Simulation summary

Crystal, Symmetry, Functional, Remark, Formation energy referenced to the R3̄m phases of CoNi₃ and CoPd₃ [meV/atom]
Co₂Ni₃Pd₃, P2/m, LDA, doubtful: it includes the strain energy of another functional's geometry, 40.58